First-principles data

Within rev-vdW-DF2, hfac adsorbed on Al/Cu-terminated θ-CuAl2(101) (hfac: hexafluoroacetylacetonate) (remark: the surface itself rearranges) is found to have a maximum C–F bond distance in the adsorbate of 1.41 Å.